Q: What does r²SCAN+rVV10 give for 2H-AgGaO2?
A: The G-modulus is 48 GPa and the Young's modulus E is 131 GPa.

Q: What does derived from AMSET without the carriers' screening of phonons (r²SCAN's bands fitted to HSE06's, with spin-orbit coupling), and from the phonons' Boltzmann equation (r²SCAN+rVV10) give for ScGeSbTe4 (Pnma) (temperature: 300)?
A: The maximum p-type thermoelectric figure of merit at 900 K (κL scaled from 300 K) is 1.10.

Q: What does r²SCAN+rVV10 give for K1 Se2 Ta1 (P6_3/mmc)?
A: The net magnetic moment μ is 0.00 μ_B/atom.

Task: estimate the isotropic Eliashberg theory in r²SCAN result for Hf1 Nb5 Ta2 (P4/mmm).
Answer: superconducting critical temperature Tc from the isotropic Eliashberg equations 16.5 K

Q: What does DFT-HSE06 give for K2 S3 Th1 (C2/m)?
A: The calculated minimum direct energy gap is 3.96 eV.

Q: What does DFT-r2SCAN give for MgCu2-type GdCo2?
A: The net magnetic moment μ is 1.70 μ_B/atom.
In the lab, it shows a saturation moment per atom of 1.6 μB (MgCu2 type).

Q: What does DFT-r2SCAN give for Be1 Hf2 Si1(111) surface (Amm2)?
A: The surface formation energy is 2.17 J/m².

Q: What does DFT-r2SCAN give for Cu2 In1 O4 (R-3m)?
A: The maximum local magnetic moment is 0.70 μB, the saturation magnetisation μ_0M_s is 0.00 T, the abs(P(EF)) is 0.00 % and the energy advantage of parallel spin alignment over the best alternative arrangement is -10 meV per magnetic atom.

Q: What does DFT-HSE06 give for Rb3SbF6 (P21/c)?
A: The calculated minimum direct energy gap is 5.40 eV.

Q: What does DFT-r2SCAN give for O8 Sc7 Y1 (Fm-3m)?
A: The formation enthalpy is -3.08 eV/atom.

Task: estimate the DFT-HSE06 result for Ca1 Hg3 O12 Ti4 (Im-3).
Answer: calculated band gap 3.08 eV

Task: estimate the r²SCAN+rVV10 result for TiNbTe3 (Cm).
Answer: G-modulus 21 GPa and Young's modulus E 54 GPa

Task: estimate the Boltzmann equation in r²SCAN+rVV10 result for Ge1 Hf1 Te4 (Cmc2_1).
Answer: fractional contribution of intermode tunnelling to κph at T = 300 K from the phonon Boltzmann equation in r2SCAN 1.47 %, lattice thermal conductivity anisotropy κ_max/κ_min at 300 K (dispersion-corrected r2SCAN) 6.7, smallest eigenvalue of the κL tensor at 300 K (r2SCAN-BTE) 0.96 W m⁻¹ K⁻¹, mean fractional phonon linewidth ⟨Γ/ω⟩ at T = 300 K from vdW-corrected r²SCAN 1.2 % and average lattice thermal conductivity at 300 K from the Boltzmann transport equation with r2SCAN 3.28 W m⁻¹ K⁻¹

Task: estimate the DFT-r2SCAN result for Li3Pt4Ge (R-3m).
Answer: bulk modulus 144 GPa

Task: estimate the DFT-r2SCAN result for Ga2 Rh3 Zn1(103) surface (P4/mmm).
Answer: surface formation energy 1.77 J/m²

Task: estimate the DFT-r2SCAN result for the (100) surface of Nb4C3N (Pm-3m).
Answer: surface formation energy 1.49 J/m²